Simulation summary

When monoclinic Nb2SrO6 is calculated with DFT (PBEsol), the enthalpy of formation is -2.99 eV atom⁻¹.

We ran r2SCAN-L on NiFe2B (space group Pnma) and found that its net magnetization is 1.11 μ_B/atom.

When the ZnCd3S3Te (11-20) surface (space group P3m1) (4.1 Å slab) is calculated with HISS, the E_vac − E_CBM is 3.11 eV.

When Lu2Y3LaN6 (space group C2) is calculated with WC (remark: doubtful: it includes the strain energy of another functional's geometry), the enthalpy of formation is -2.04 eV atom⁻¹.